Task: estimate the HSE06 on r2SCAN geometries result for an In atom (bonded to 5 O at 2.08 to 2.25 Å) in InGaZnO4 (amorphous, low density, 5.24 g/cm³) (defect-free quenched configuration #7) (remark: such values missed their lab check, which had only other elements; a learned potential made the glass).
Answer: ¹¹⁵In quadrupolar coupling constant C_Q 235 MHz